Calculated properties

gaseous Nb(vinyl)F4, name: tetrafluoro(vinyl)niobium / G0W0@ωB97X-D3(BJ)//ωB97X-D3(BJ) (remark: not checked against measurements) / electron binding energy of occupied level 13, numbered downward from the highest with degenerate levels taken together 19.6 eV / electron binding energy of occupied level 14, numbered downward from the highest with degenerate levels taken together 24.9 eV / electron binding energy of occupied level 15, numbered downward from the highest with degenerate levels taken together 35.7 eV / electron binding energy of occupied level 16, numbered downward from the highest with degenerate levels taken together 36.6 eV
amorphous InGaO_x (In/Ga = 3/1), In atom (bonded to 6 O at 2.15 to 2.24 Å), no defects, quench #6 / r2SCAN with semicore states (remark: such values missed their lab check, which had only other elements; a learned potential made the glass) / C_Q (e²qQ/h) of ¹¹⁵In 146 MHz
wurtzite GaN in P63mc, As on N's site next to interstitial N, net spin 1 μB at charge +2 and 0 μB at charge +1 / DD-r2SCAN (remark: it has rearranged away from the named sites; one charge is never the lowest (negative U); the pair isn't bound at some charges) / ΔQ (+2/+1) 1.88 amu^½ Å / maximum displacement of any atom between the q = +2 and q = +1 geometries 0.14 Å
β-Ga2O3 (C2/m) with P on 4.17% of the Ga sites (1.6×10²¹ cm⁻³), periodic array of neutral dopants, site beside 4 O, at the undoped r2SCAN lattice, site symmetry m, no spin-orbit coupling / DFT (r2SCAN) (remark: not checked against measurements; another form is close in energy, and other methods may prefer it) / VBM energy of the doped crystal relative to the pristine VBM, after alignment at the host cores 0.001 eV / unfolded spectral weight of the valence band maximum 81 % / P character of the VBM 0.1 %
uncovered, distorted (100) face of TaN in its cubic phase, surface Ta atom (bonded to 5 N, and to C of the adsorbate; 2.6 Å below the adsorbate-free surface's top heavy atom) beside reacted CF (split into C (on N and Ta) and F (on Ta)), surface coverage 0.65 nm⁻² / r2SCAN+rVV10 (remark: the thin slab distorts; the surface is metastable, as it has a lower form; other products may be lower) / shortest Ta-N bond distance 2.18 Å / d_max(Ta–N) 2.34 Å / Ta–C(ads) bond length 2.75 Å
the reaction Ni(CH2CHCH2)* → Ni(CH2CHCH)* + H* on Al/Ni-terminated NiAl(110) precovered with 6.4 Al(CH3) per nm², 0.94 nm² cell / r2SCAN+rVV10//rev-vdW-DF2 (remark: the same calculation in rev-vdW-DF2 missed its lab check on clean surfaces' barriers; the layer rearranges into a higher form than its reference, and a lower one may exist; an adsorbed state may be short-lived) / E_a,rev (from separately adsorbed products) 0.33 eV
gas-phase protolysis Ti(N(CH3)2)3Cp + HCOOH → Ti(N(CH3)2)2(HCOO)Cp + HN(CH3)2 / PBE0-D3(BJ)//ωB97X-D3(BJ) (remark: the same calculation in ωB97M-V missed its lab check on transition metals' reaction enthalpies) / 298 K reaction enthalpy -70.3 kJ/mol
bare monoclinic HfO2(-111), C atom (bonded to 3 H and S) of intact adsorbed MeSH, coverage 0.76 per nm² / r2SCAN ΔSCF on r2SCAN+rVV10 geometries (remark: not checked against measurements; at best metastable, as a reacted form is lower) / core-level C 1s binding-energy shift (relative to C bonded to 3 H and S in gaseous MeSH) -0.65 eV / initial-state part of the C 1s shift (relative to C bonded to 3 H and S in gaseous MeSH) 0.83 eV / final-state (screening) part of the C 1s shift (relative to C bonded to 3 H and S in gaseous MeSH) -1.48 eV
amorphous InGaO_x (In/Ga = 1/5), Ga atom (bonded to 4 O; to 5 O without the defect; 3.97 Å from the defect) at an O vacancy (charge +2; the missing O was bonded to 3 Ga; nearest metals Ga at 2.1 Å, Ga at 2.4 Å, Ga at 3.0 Å, Ga at 3.1 Å and Ga at 3.6 Å) / LAK on r2SCAN geometries (remark: such values missed their lab check; a learned potential made the glass; includes a lasting rearrangement of the glass) / ⁷¹Ga quadrupole coupling constant (C_Q) 26.9 MHz
SiI₃OCH(CH₃)₂(ads) → CH₃CH(CH₃)O(ads) + SiI₃(ads) on mixed-terminated (Si/Ti) Ti₅Si₃(0001) / r2SCAN+rVV10//rev-vdW-DF2 (remark: the same calculation in rev-vdW-DF2 missed its lab check; run without spin, with rev-vdW-DF2's change with spin added; the program warned about an electronic state; it probably has a faster way to split; further bonds break past the saddle) / transition-state energy relative to the gas-phase reactant -2.64 eV
amorphous multicomponent oxide with In, Ga and Zn cations in a mole ratio of 1:1:4, O atom (neighbours Zn at 1.94 Å (which has 4 O), Zn at 2.02 Å (4 O), Zn at 2.13 Å (3 O), In at 2.15 Å (5 O); 2.59 Å from the defect) at an O vacancy (charge 0; the missing O was bonded to 1 In and 3 Zn; nearest metals Zn at 1.5 Å, Zn at 1.6 Å, Zn at 1.6 Å, In at 2.4 Å and Zn at 3.6 Å) / LAK ΔSCF on r2SCAN geometries (remark: not checked against measurements; a learned potential made the glass) / XPS chemical shift ΔE_b of the O 1s level relative to its mean in the defect-free film -0.01 eV
germanium, C–C complex (C_Ge–C_Ge), total spin moment of 1 μB in the -1 charge state and 0 μB in the -2 charge state / HSE06 + one-dimensional multiphonon theory (remark: the spin is unsure; the pair isn't bound at some charges; from an extrapolated curve; other routes probably dominate; such values missed their lab check badly, and real capture can be far faster) / direct nonradiative multiphonon hole capture cross section at room temperature, initial charge state -2 9e-21 cm² / direct nonradiative multiphonon hole capture cross section at T = 150 K, initial charge state -2 9.7e-23 cm² / direct nonradiative multiphonon hole capture cross section at T = 450 K, initial charge state -2 2.1e-19 cm² / nonradiative hole capture coefficient at room temperature, direct multiphonon emission, for a centre initially in charge state -2 1.7e-13 cm³/s / thermal activation energy of σ_p near 300 K, hole capture by the defect in charge state -2 0.20 eV
hafnium nitride in No. 225, bound He–vacancy pair, with the vacancy on the N site,, helium with 3 Hf and 3 N in its coordination shell / RPBE on rescaled r2SCAN geometries (remark: not checked against measurements) / interstitial He–vacancy binding energy without zero-point correction (positive = attractive) 0.68 eV / zero-point-corrected vacancy binding energy E_bind of interstitial He (ZPE from r2SCAN, positive when binding is favorable) 0.72 eV
bare Ru(0001), C atom (bonded to 2 H, N and C; one of 2 alike) of intact adsorbed HNEt2, coverage 0.99 per nm² / RPBE ΔSCF on r2SCAN+rVV10 geometries (remark: not checked against measurements) / core-level C 1s binding-energy shift (relative to C bonded to 2 H, N and C in gaseous HNEt2, after adding the adsorbate-free surface's work function) -0.75 eV
bare Ag(111), ordered monolayer of the carboxylic acid C13H10O2 (R-COOH → RCOO* + ½ H2, R = biphenyl-4-yl), 4.63 molecules per nm², 2 per cell / rev-vdW-DF2 (remark: this kind of calculation missed its lab check; such changes were mostly too negative) / work-function modification Δϕ due to the coating -0.87 eV
neutral aqueous hydrolysis of In(OH)₂(H₂O)–AsH₂ (a cluster mimicking InAs) at the In–As bond, hydrolytic cleavage in neat water with 4 additional explicit waters / B3LYP-D4/C-PCM (remark: this method missed its lab check; the metal has fewer neighbors than in many solids, so may react far more easily than its film; the metal may hold too few waters; ωB97M-V's barriers on metals are below measured ones) / ΔG at 25 °C from the lower to the upper of the two points defining the ωB97M-V barrier 98.3 kJ/mol
amorphous InGaO_x (In/Ga = 1/2), O atom (bonded to 2 In and 1 Ga; 3.81 Å from the defect) at interstitial H (charge -1; as a hydroxyl; nearest metals Ga at 2.3 Å, Ga at 2.5 Å, In at 2.5 Å, Ga at 2.9 Å and In at 3.0 Å) / LAK on r2SCAN geometries (remark: such values missed their lab check; a learned potential made the glass; metals trap two of the electrons, and in HSE06 such forms are almost never as stable as charge +1; includes a lasting rearrangement of the glass) / ¹⁷O QCC (C_Q) 3.39 MHz
Al at the coincidence interface of Rh(111) with two sheets of graphene, one solute atom per 0.81 nm², matched at 13:16 surface cells, rotated by 13.9°, graphene strained by -1.6% and -1.6% / RPBE+D4 (remark: not checked against measurements; an idealized interface, with no sites tried inside the graphene; its dispersion energy is unsure; its electronic state is unsure) / energy change on moving the solute from a substitutional site in bulk Rh to the most stable segregation site -0.32 eV
one Zn atom on a free-standing 1H-MoTe₂ sheet with an isolated Mo vacancy / RPBE on r2SCAN+rVV10 geometries (remark: not checked against measurements) / permeation barrier across the sheet, referenced to the lowest-energy site 1.33 eV
SiO₂ on the (001) surface of Si₀.₇₅Ge₀.₂₅ constrained in plane to the silicon lattice, Si vacancy (charge -1; spin moment 1 μB; 8.9 Å into the Si0.75Ge0.25 from the interface; nearest its centre are Si at 1.5 Å, Si at 2.0 Å and Si at 2.1 Å) in a stack / PBEsol on HSE06 geometries (remark: atoms' shifts narrowly missed their lab check; one small model of the interface; the alloy is an ordered stand-in) / initial-state Si 2p core-level shift (CLS) in binding energy due to the defect for a single atom at 3.9 Å from its centre (3rd highest in value of 3 inequivalent sites there) -0.41 eV / defect-induced initial-state Si 2p binding-energy shift for one atom 3.9 Å from the defect center (2nd highest value among 3 site types at that distance) -0.32 eV / defect-induced initial-state Si 2p binding-energy shift for one atom 3.9 Å from the defect center (highest value among 3 site types at that distance) -0.20 eV / defect-induced Ge 2p core-level binding-energy shift without final-state effects, for an individual atom 3.9 Å from the defect centre -0.30 eV / defect-induced Si 2p core-level binding-energy shift without final-state effects, for an individual atom 4.4 Å from the defect centre -0.26 eV
Pd2Si in P-62m, Pt on Si's site, the lowest of the inequivalent sites / DFT (r2SCAN) (remark: not checked against measurements) / solution energy of Pt relative to bulk Pt and bulk Si 1.75 eV
clean Ta(110) single-crystal surface, ordered monolayer of the thiol C6HF5S (R-SH → RS* + ½ H2, R = pentafluorophenyl) / optB88-vdW on rev-vdW-DF2 geometries (remark: this kind of calculation missed its lab check; at one density or more, a packing with broken molecules is lower, so the layer may not last; at one density or more, a ring has leant over, and binds through its carbons) / energetically most favorable coverage on a per-molecule basis (out of 3.26, 3.72 and 4.35) 3.26 molecules/nm²
N DB with three Ga back bonds near the HfO₂/(0001) GaN interface, 1.1 Å into the GaN from interface 2, the N face, (000-1), of GaN against HfO2, total charge +1, reaction: N-H + H on an anion → bare N + H2 / HISS (remark: one path at one site in one model; the bonds that change differ from those named; may include a change elsewhere in the stack; not checked against measurements) / initial state (IS) energy with the zero set at the noninteracting neutral dangling bond, gas-phase H₂ and GaN valence-band-edge hole -5.16 eV
Cl-terminated Si(100)-(2×1) with 6.8 Cl per nm² replaced by F, one impact of a neutral 25 eV Ar atom, normal incidence at 0 K, aimed 0.1 Å off the highest Si, the path missing an F 1.5 Å above the top by 0.59 Å and a top-level Si by 0.10 Å, z measured downward from the host's highest atom, negative above it / r2SCAN molecular dynamics (remark: one trajectory, not a mean) / kinetic energy (KE) of the bombarding particle after 63.8 fs 0.73 eV / kinetic energy (KE) of the bombarding particle after 104.9 fs 0.38 eV / kinetic energy (KE) of the bombarding particle after 146.2 fs 0.54 eV / kinetic energy (KE) of the bombarding particle after 215.2 fs 0.80 eV / kinetic energy (KE) of the bombarding particle after 248.2 fs 0.79 eV